Simulation summary

Q: What does ωB97M-V//r²SCAN+rVV10 with a CCSD(T) cluster correction give for the reaction BH2* + H* → BH* + H2(g) (elimination from an adsorbed fragment; the group's H leaves with the other site's H) at the two atoms of one dimer (Ge-BH2 and Ge-H) on Si(001)-(2×1):H surface, apart from the reacting sites (2.36 nm² cell) (remark: not checked against measurements; other bonds change too; the surface rearranged as it relaxed)?
A: The barrier height with respect to the start of the path is 1.51 eV and the reverse barrier height with respect to the products in their adsorbed state is 0.21 eV.

Q: What does HSE06-D3(BJ)//r²SCAN+rVV10 give for the etch step (*Si)2(*SiH)SiH + H2O(g) + NH3(g) → (*Si)2(*SiH)Si(OH) + H2(g) + NH3(g) (H2O replacing H, with NH3 as the proton's relay) on Si(100)-(2×1), with one H on each dimer atom (1.18 nm² cell) (remark: r2SCAN+rVV10 missed its lab check on barriers; the saddle may be that of another motion)?
A: The reaction barrier with respect to the adsorbed reactant is 0.75 eV, the energy of the TS referenced to the separated reactants is 0.09 eV, the energy barrier of the back reaction from the adsorbed products is 0.97 eV and the largest cumulative energy rise from any state to a later one on the reaction and desorption pathway is 0.75 eV.

Q: What does rev-vdW-DF2 on r²SCAN+rVV10 geometries give for the reaction Si-O + CH3OH → Si-OCH3 + H-O of one molecule with one Si-O bond in amorphous SiO2 (at the bond with the lowest transition state found) (remark: barely checked against measurements; a learned potential made the glass; probably about 0.2 eV too low, to judge by coupled cluster on molecules)?
A: The barrier to reaction from the molecule's energetically most favourable state beside the bond is 0.44 eV.

Task: estimate the ωB97M-V//r²SCAN+rVV10 with a CCSD(T) cluster correction result for the reaction NH2(g) + H* → NH3(g) (abstraction by a radical) at a surface C atom at a step's edge on step-and-terrace 4H-SiC(0001) surface, H-covered, with a step height of one bilayer (2.62 nm² cell) (remark: r2SCAN+rVV10 missed its lab check on barriers).
Answer: activation energy with respect to the adsorbed reactant 0.51 eV, apparent barrier referenced to separated reactants 0.28 eV, reverse barrier height with respect to the products in their adsorbed state 0.83 eV and max(Ej − Ei) over all states i and later states j of the reaction path, including the desorbed state 0.51 eV

Task: estimate the rev-vdW-DF2//r²SCAN+rVV10 result for the reaction SiMe3(OMe) → C4H11OSi* + H* (by C-H scission; SiMe3(OMe) = methoxytrimethylsilane) on bare Ru(0001) (1.01 nm² cell) (remark: r2SCAN+rVV10 missed its lab check on barriers).
Answer: energy barrier with respect to the adsorbed state 0.40 eV and transition-state energy referenced to the reactants at infinite separation -0.34 eV

Task: estimate the r²SCAN+rVV10 result for the reaction N-H* + MoCl5 → N-MoCl4* + HCl at a full inhibitor layer of dichlorodimethylsilane (bound by SiMe2Cl2 + H* → SiC2H6Cl* + HCl; 2.6 per nm²) on a-Si₃N₄ surface bearing 4.3 NH₂ groups and 4.3 NH groups per nm² (1.16 nm² cell) (remark: not checked against measurements; from a constrained structure, not a true saddle; its edge-sharing tetrahedra may be unusually reactive; its electronic state is in doubt; one patch of a glass that a learned potential made; the slab has a lower form).
Answer: energy barrier with respect to the adsorbed state 0.80 eV